First-principles data

[r2SCAN+U] NbTiMgCuO₆ (R-3): D_calc = 4.99 g cm⁻³, decomposition energy (negative if stable) = 84 meV atom⁻¹
[revTPSS] TaN (P-62m): D_calc = 14.30 g cm⁻³, density of states at the Fermi level = 0.09 per eV per atom; vs experiment: density = 14.36 g/cm³ (hexagonal, theoretical (X-ray) density)